optB88-vdW//rev-vdW-DF2 run on Cl atom on the mixed Al/Ni-terminated NiAl(110) surface bearing 3.2 CH3CH(CH2)CH3/nm², surface cell area 0.94 nm² (remark: the same calculation in rev-vdW-DF2 missed its lab check on clean surfaces) finished: adsorption energy (negative if bound) = -3.53 eV, change in adsorption energy from the clean surface (positive if weaker) = -0.24 eV